First-principles data

monoclinic Ga$_{2}$O$_{3}$ by revPBE -> theoretical E$_{g}$ 2.33 eV; vs expt.: band gap 4.8 eV
PdSn, (010) film, thickness of about 8 Å, with substitution of the outermost Pd by Au by LDA -> mean density of states in a window of roughly ±0.2 eV centred on E$_{F}$ 0.417 states/eV per atom
Ag5HgSn2 [Pm], Pb substituting for Ag (site 5 of 5), 20% Pb by LDA -> mean density of states in a window of roughly ±0.4 eV centred on E$_{F}$ 0.374 states/eV per atom
ordered Sn$_{0.25}$Si$_{0.25}$Ge$_{0.5}$ [Cm, no. 8] by GFN1-xTB (tight binding) -> mean atomic volume 25.2 Å³ per atom
Hf3Si3N8 [R3], Ge substituting for N (next to 2 Si), 1 in 16 by LDA (remark: doubtful: it includes the strain energy of another functional's geometry) -> ΔE$_{sub}$ 4.97 eV
TiNbSi$_{4}$ [Amm2, no. 38], neutral Ti vacancy, periodic cell with 30 atoms by GGA-PBEsol -> average nearest-neighbor outward relaxation at the defect site -0.105 Å, max. displacement of host atoms 0.178 Å
ScNbC$_{2}$ [R$\bar{3}$m, no. 166] by PET-OMat-S (machine-learned potential) -> lowest optical-branch frequency at the BZ center (negative for an imaginary mode) 182.6 1/cm
InGaAlP3 [P3m1], (11-20) surface, 7.9 Å film by LDA -> IP 5.64 eV